Simulation summary

gaseous CHF2CHF2, name: 1,1,2,2-tetrafluoroethane
functional: r²SCAN-D4//ωB97X-D3(BJ)
adiabatic ionisation potential (AIP): 11.04 eV

gaseous CoH2Cl, name: chlorodihydridocobalt
functional: CCSD(T)//ωB97X-D3(BJ)
remark: not checked against measurements; a large triples correction; a ground state's spin is unsure; a species has a lower, rearranged form
adiabatic ionisation energy to the rearranged cation: 7.25 eV
adiabatic EA: 3.05 eV